Simulation summary

When Sb at the Te position (SbTe) (site 1 of 2) in ordered Cd₀.₂₅Zn₀.₇₅S₀.₅Te₀.₅ (#156) (1 out of 8) is calculated with DFT (LDA) (remark: doubtful: it includes the strain energy of another functional's geometry), the substitution energy is 1.27 eV.
When Pb at the Ga position (PbGa) (next to 1 As, 2 P and 1 Sb) in AsGa₃PSb (#31) (1 out of 12) is calculated with DFT-HSE06 (remark: doubtful: it includes the strain energy of another functional's geometry), the substitution energy is 1.86 eV.